[r2SCAN+SOC] Rh4Pt (space group I4/m, no. 87), (100) surface, 9.0 Å film: theoretical energy band gap = 0.0 eV
[MS1] HfSeTe (space group P2/m, no. 10): theoretical energy band gap = 0.0 eV
[HISS] MnCr2O8 (space group P-3, no. 147), atomically thin sheet, 2 layers: theoretical energy band gap = 3.4 eV
[HSE06 hybrid DFT] Cu4Al, (110) film, about 12 Å thick ({210} on the underlying cubic axes), with Pt for the outermost Cu: theoretical energy band gap = 0.0 eV
[PBE0@PBE] CdI2-type hafnium diselenide, atomically thin sheet, 2 layers: theoretical energy band gap = 2.0 eV; vs expt.: bulk HfSe2 (P-3m1): band gap = 1.1 eV
[MS1] BaSr2Ru3O9 (space group R3m, no. 160): theoretical energy band gap = 0.0 eV
[r2SCAN+SOC] HfPd2Au6 (space group C2/m, no. 12), (001) surface, 12.3 Å film: theoretical energy band gap = 0.0 eV
[HSE06 hybrid DFT] TaW4Mo (space group P21/m, no. 11), (001) surface, 15.5 Å film: theoretical energy band gap = 0.0 eV